{"compound": "Li₂GeSe₃", "space_group": "Cm", "method": "MACE-MPA-0 (machine-learned potential)", "K0 [GPa]": 20}
{"compound": "rubidium cobalt selenide (RbCoSe₂)", "space_group": "C2/c", "method": "SevenNet-0 (machine-learned potential)", "K0 [GPa]": 12}
{"compound": "BaPb2Ag3O6", "space_group": "C2/m", "method": "GGA-PBEsol", "K0 [GPa]": 79}
{"compound": "molybdenum titanium nitride (MoTi₄N₅)", "space_group": "I4/mmm", "system": "lattice fixed to that of HfTi₄N₅", "method": "r2SCAN meta-GGA", "K0 [GPa]": 258}
{"compound": "NaIrS2", "space_group": "P-3m1", "method": "HSE06 hybrid DFT", "K0 [GPa]": 81}
{"compound": "Cd3SnS3Se", "space_group": "P4/mmm", "method": "GGA-PBEsol", "K0 [GPa]": 75}
{"compound": "CaBi2HfO6", "space_group": "R3", "method": "GGA-PBEsol", "K0 [GPa]": 98}
{"compound": "Cd₃PtAu₂ intermetallic", "space_group": "P4/mmm", "method": "PET-OMAD-S (machine-learned potential)", "K0 [GPa]": 122}
{"compound": "Y₃ScIn₄ intermetallic", "space_group": "Im3̄m", "method": "PET-OMAD-S (machine-learned potential)", "K0 [GPa]": 62}
{"compound": "yttrium hafnium nitride (YHf₃N₄)", "space_group": "P6₃/mmc", "method": "HSE06 hybrid DFT", "K0 [GPa]": 247}
{"compound": "Ac2SeH4", "space_group": "R-3m", "method": "r2SCAN meta-GGA", "K0 [GPa]": 64}
{"compound": "hafnium tantalum nitride (Hf₃Ta₅N₈)", "space_group": "Amm2", "method": "MACE-MPA-0 (machine-learned potential)", "K0 [GPa]": 327}